Computed values

crystal, system, functional, remark, "Hf 4f7/2 core-level binding energy (CLBE, from the surface's pre-adsorption vacuum level, aligned to one measured peak) [eV]"
hydroxyl-covered monoclinic HfO2(-111) with OH densities of 2.3 nm⁻² (terminal) and 2.3 nm⁻² (bridging), "Hf atom (in C8H19HfO3; bonded to 3 O, and to 2 O of the surface) of the adsorbed product of the step O-Hf(OtBu)3* + H2O → O-Hf(OH)(OtBu)2* + tBuOH (earlier: Hf(OtBu)4 binds at O-H and loses OtBu as tBuOH), adsorbed at a surface density of 0.76 × 10¹⁴ per cm²", PBEsol ΔSCF on r2SCAN+rVV10 geometries, "its lab check passed, but had no case like this; its calibration, in a metal, may not carry over; the product may have lower forms; less sure for a transition metal in a compound", 21.02